Calculated properties

With r2SCAN+rVV10, we obtain for a LaMg3(111)/NbAs2(20-1) junction a work of separation per unit area of 2.69 J m⁻², a minimum atom–atom distance between film and substrate of 2.55 angstrom and a CPD of -2.70 eV.
Calculations on CuZn(110) on top of B-terminated rhenium diboride-type ReB2(0001) with r2SCAN+rVV10 yield an interface separation energy of 2.24 J m⁻², a work of adhesion (capped at twice the metal surface energy) of 2.24 J m⁻², a Young–Dupré contact angle of 67 deg and an interface spacing of 1.81 angstrom.
Calculations on I4/mmm MoSi2(101) on P4mm PbTiO3(100) with r2SCAN+rVV10 (remark: this method failed a lab check: work of separation) yield a work of separation per unit area of 1.76 J m⁻².
With r2SCAN+rVV10, we obtain for a WB(112)/LaAsTe(101) junction (remark: this method failed a lab check: work of separation) a work of separation per unit area of 0.96 J m⁻².
With r2SCAN+rVV10, we obtain for a Ru(10-11)/Mo3B2(110) junction a work of separation per unit area of 6.22 J m⁻², a minimum atom–atom distance between film and substrate of 2.47 angstrom and a CPD of 0.12 eV.
Calculations on Al(111) on BaF2(111) (fluorite structure) with r2SCAN+rVV10 (remark: this method failed a lab check: a work of adhesion's change between two substrates) yield an interface separation energy of 0.47 J m⁻², a work of adhesion (capped at twice the metal surface energy) of 0.47 J m⁻² and a Young–Dupré contact angle of 123 deg.
Calculations on Ia-3 Dy2O3(110) on Fm-3m SnTe(110) with r2SCAN+rVV10 yield a work of separation per unit area of 0.82 J m⁻², a minimum atom–atom distance between film and substrate of 2.09 angstrom and an interface dipole of -1.97 eV.
With r2SCAN+rVV10, we obtain for Pmmn Cu3Sn(001) on Cmcm TiSi2(001) a work of separation per unit area of 2.05 J m⁻², a minimum atom–atom distance between film and substrate of 2.33 angstrom and a CPD of 0.02 eV.